Crystal; Symmetry; Case; Functional; Result
(010)-oriented monoclinic Sc3NO3 surface; #11; 7.8 Å thick film; HSE06 hybrid DFT; ionisation energy 5.12 eV
(100)-oriented tetragonal Fe4Ni5 surface; #139; 15.0 Å thick film; HSE06 hybrid DFT; electron work function 4.18 eV